DFT results

Calculations on C on Ga's site with added H near the interface of Si3N4 on the polar faces of GaN (0.5 Å into the GaN from interface 1, the Ga face, (0001), of GaN against Si3N4) with DFT-r2SCAN (remark: one site in one model; includes a wider rearrangement of the stack; the same calculation in HSE06 missed its lab check) yield a (+2/0) charge transition level above the VBM of GaN of 1.65 eV.

Calculations on a Ga dangling bond (backed by three N) after Br addition, near the interface of SiO₂ on the polar faces of GaN (0.7 Å into the GaN from interface 1, the Ga face, (0001), of GaN against SiO2) with HISS (remark: one site in one model; a metastable level in HSE06; a lower structure may be missing; the passivant also bonds to other atoms; a nearby site is lower; a lower state of another sort isn't counted; the same calculation in HSE06 missed its lab check) yield a (+2/+1) charge transition level above the VBM of GaN of 1.06 eV.